Computed values

Cr2MnO5 (space group Cmcm, no. 63) / r2SCAN+rVV10 / maximum atomic magnetic moment μ_max 2.28 Bohr magnetons / μ_0M_s 0.00 T / lowest energy among non-FM spin configurations, referenced to FM -28 meV per magnetic atom
YUO4 (space group I41/amd) / r²SCAN / maximum atomic magnetic moment μ_max 0.95 Bohr magnetons / μ_0M_s 0.15 T / lowest energy among non-FM spin configurations, referenced to FM 5 meV per magnetic atom